Simulation summary

Formula & Space group & Functional & Result \\
\hline
CaYGa$_{3}$ & Cmcm, No. 63 & r2SCAN & number of 4d electrons per yttrium atom in filled states 1.9; occupied Y 4d band centre relative to E$_{F}$ -1.93 eV; number of 4s electrons per gallium atom in filled states 1.1; occupied Ga 4s band centre relative to E$_{F}$ -6.64 eV; number of 4p electrons per gallium atom in filled states 2.6; occupied Ga 4p band centre relative to E$_{F}$ -2.34 eV \\
C5H11F4N2P & P-1 & r2SCAN+rVV10 & number of 2p electrons per nitrogen atom in filled states 3.1; VBM-referenced center of mass of the occupied N 2p partial DOS -5.05 eV; number of 2p electrons per fluorine atom in filled states 5.6; VBM-referenced center of mass of the occupied F 2p partial DOS -4.87 eV \\
Sc6MnCu5 & Immm & r2SCAN & number of 3d electrons per scandium atom in filled states 2.0; occupied Sc 3d band centre relative to E$_{F}$ -1.84 eV; number of 3d electrons per manganese atom in filled states 5.5; occupied Mn 3d band centre relative to E$_{F}$ -3.53 eV; number of 3d electrons per copper atom in filled states 9.7; occupied Cu 3d band centre relative to E$_{F}$ -3.35 eV \\
C$_{15}$H$_{12}$N$_{2}$O & P$\bar{1}$, No. 2 & r2SCAN+rVV10 & number of 2p electrons per nitrogen atom in filled states 3.6; VBM-referenced center of mass of the occupied N 2p partial DOS -3.71 eV \\
ZnBeS$_{2}$ & Pmc2$_{1}$, No. 26 & r2SCAN & number of 3d electrons per zinc atom in filled states 10; VBM-referenced center of mass of the occupied Zn 3d partial DOS -6.23 eV; number of 3p electrons per sulfur atom in filled states 4.9; VBM-referenced center of mass of the occupied S 3p partial DOS -2.82 eV \\
La$_{2}$Cu$_{3}$ZnGa$_{4}$ & P$\bar{4}$m2, No. 115 & r2SCAN & number of 3d electrons per zinc atom in filled states 9.9; occupied Zn 3d band centre relative to E$_{F}$ -7.38 eV; number of 4s electrons per gallium atom in filled states 1.3; occupied Ga 4s band centre relative to E$_{F}$ -6.28 eV; number of 4p electrons per gallium atom in filled states 2.5; occupied Ga 4p band centre relative to E$_{F}$ -2.47 eV \\
Sc2Hf3TaN6 & C2/m & r2SCAN & number of 3d electrons per scandium atom in filled states 1.6; occupied Sc 3d band centre relative to E$_{F}$ -4.40 eV; number of 5d electrons per hafnium atom in filled states 2.3; occupied Hf 5d band centre relative to E$_{F}$ -4.92 eV; number of 5d electrons per tantalum atom in filled states 3.3; occupied Ta 5d band centre relative to E$_{F}$ -4.02 eV \\
Y2CoC4 & Ibam & r2SCAN & number of 4d electrons per yttrium atom in filled states 1.9; occupied Y 4d band centre relative to E$_{F}$ -3.91 eV; number of 3d electrons per cobalt atom in filled states 7.7; occupied Co 3d band centre relative to E$_{F}$ -2.47 eV; number of 2p electrons per carbon atom in filled states 3.2; occupied C 2p band centre relative to E$_{F}$ -5.09 eV \\
Ba4Mn3O7(BO3) & Amm2 & r2SCAN+U & number of 5p electrons per barium atom in filled states 5.9; VBM-referenced center of mass of the occupied Ba 5p partial DOS -10.77 eV; number of 3d electrons per manganese atom in filled states 5.0; VBM-referenced center of mass of the occupied Mn 3d partial DOS -3.46 eV; number of 2p electrons per boron atom in filled states 1.1; VBM-referenced center of mass of the occupied B 2p partial DOS -4.37 eV \\
K$_{2}$TiSnO$_{4}$ & Pmmn, No. 59 & r2SCAN & number of 3p electrons per potassium atom in filled states 6.0; VBM-referenced center of mass of the occupied K 3p partial DOS -12.94 eV; number of 3d electrons per titanium atom in filled states 2.1; VBM-referenced center of mass of the occupied Ti 3d partial DOS -3.27 eV; number of 5s electrons per tin atom in filled states 1.4; VBM-referenced center of mass of the occupied Sn 5s partial DOS -4.24 eV \\
K$_{2}$SiCl$_{6}$ & Fm$\bar{3}$m, No. 225 & r2SCAN+rVV10 & number of 3p electrons per potassium atom in filled states 6.0; VBM-referenced center of mass of the occupied K 3p partial DOS -11.59 eV; number of 3p electrons per silicon atom in filled states 2.0; number of 3p electrons per chlorine atom in filled states 5.5; VBM-referenced center of mass of the occupied Cl 3p partial DOS -1.80 eV \\
Ti$_{3}$RhN & Pm$\bar{3}$m, No. 221 & r2SCAN & number of 3d electrons per titanium atom in filled states 2.7; occupied Ti 3d band centre relative to E$_{F}$ -2.06 eV; number of 4d electrons per rhodium atom in filled states 8.3; occupied Rh 4d band centre relative to E$_{F}$ -2.50 eV; number of 2p electrons per nitrogen atom in filled states 4.2; occupied N 2p band centre relative to E$_{F}$ -5.45 eV \\
LaPd$_{3}$Ga$_{4}$ & P4/mmm, No. 123 & r2SCAN & number of 5d electrons per lanthanum atom in filled states 2.0; occupied La 5d band centre relative to E$_{F}$ -2.36 eV; number of 4f electrons per lanthanum atom in filled states 0.2; occupied La 4f band centre relative to E$_{F}$ -1.75 eV; number of 4d electrons per palladium atom in filled states 9.2; occupied Pd 4d band centre relative to E$_{F}$ -3.56 eV \\
Sr$_{2}$IrPtZn$_{6}$ & Fm$\bar{3}$m, No. 225 & r2SCAN & number of 5d electrons per iridium atom in filled states 8.7; occupied Ir 5d band centre relative to E$_{F}$ -2.84 eV; number of 5d electrons per platinum atom in filled states 9.4; occupied Pt 5d band centre relative to E$_{F}$ -3.74 eV; number of 3d electrons per zinc atom in filled states 10; occupied Zn 3d band centre relative to E$_{F}$ -7.20 eV \\
ErYCu$_{2}$O$_{4}$ & P$\bar{3}$m1, No. 164 & r2SCAN & number of 2p electrons per oxygen atom in filled states 5.0; VBM-referenced center of mass of the occupied O 2p partial DOS -3.72 eV \\
LiTlUTe$_{3}$ & Cmcm, No. 63 & r2SCAN+rVV10 & number of 5s electrons per tellurium atom in filled states 1.7; VBM-referenced center of mass of the occupied Te 5s partial DOS -10.33 eV; number of 5p electrons per tellurium atom in filled states 4.4; VBM-referenced center of mass of the occupied Te 5p partial DOS -1.87 eV \\
Sr$_{2}$Ni$_{2}$Sn$_{2}$N & C2/m, No. 12 & r2SCAN & number of 3d electrons per nickel atom in filled states 8.8; occupied Ni 3d band centre relative to E$_{F}$ -2.27 eV; number of 5s electrons per tin atom in filled states 1.6; occupied Sn 5s band centre relative to E$_{F}$ -7.51 eV; number of 5p electrons per tin atom in filled states 3.2; occupied Sn 5p band centre relative to E$_{F}$ -2.57 eV \\
RhIrAl2 & P4/mmm & r2SCAN & number of 4d electrons per rhodium atom in filled states 8.5; occupied Rh 4d band centre relative to E$_{F}$ -3.69 eV; number of 5d electrons per iridium atom in filled states 8.2; occupied Ir 5d band centre relative to E$_{F}$ -4.06 eV; number of 3p electrons per aluminum atom in filled states 2.1; occupied Al 3p band centre relative to E$_{F}$ -5.30 eV \\
Rh2ZnAl & P4/mmm & r2SCAN & number of 4d electrons per rhodium atom in filled states 8.6; occupied Rh 4d band centre relative to E$_{F}$ -2.47 eV; number of 3d electrons per zinc atom in filled states 10; occupied Zn 3d band centre relative to E$_{F}$ -6.94 eV; number of 3p electrons per aluminum atom in filled states 2.1; occupied Al 3p band centre relative to E$_{F}$ -4.04 eV \\
IrF5 & C2/c & r2SCAN+rVV10 & number of 5d electrons per iridium atom in filled states 6.1; VBM-referenced center of mass of the occupied Ir 5d partial DOS -4.53 eV; number of 2p electrons per fluorine atom in filled states 5.4; VBM-referenced center of mass of the occupied F 2p partial DOS -4.18 eV \\
MgNi6In5 & Immm & r2SCAN & number of 3d electrons per nickel atom in filled states 9.0; occupied Ni 3d band centre relative to E$_{F}$ -1.70 eV; number of 5s electrons per indium atom in filled states 1.1; occupied In 5s band centre relative to E$_{F}$ -6.62 eV; number of 5p electrons per indium atom in filled states 2.5; occupied In 5p band centre relative to E$_{F}$ -3.96 eV \\
Nb$_{3}$TeS & P2$_{1}$/m, No. 11 & r2SCAN & number of 3p electrons per sulfur atom in filled states 4.5; occupied S 3p band centre relative to E$_{F}$ -5.32 eV \\
LaPt$_{4}$Zn$_{2}$Al & R$\bar{3}$m, No. 166 & r2SCAN & number of 5d electrons per lanthanum atom in filled states 2.2; occupied La 5d band centre relative to E$_{F}$ -2.37 eV; number of 4f electrons per lanthanum atom in filled states 0.2; occupied La 4f band centre relative to E$_{F}$ -1.85 eV; number of 5d electrons per platinum atom in filled states 9.2; occupied Pt 5d band centre relative to E$_{F}$ -3.38 eV \\
Mg$_{2}$C$_{3}$ & C2/m, No. 12 & r2SCAN & number of 2p electrons per carbon atom in filled states 3.7; VBM-referenced center of mass of the occupied C 2p partial DOS -4.59 eV \\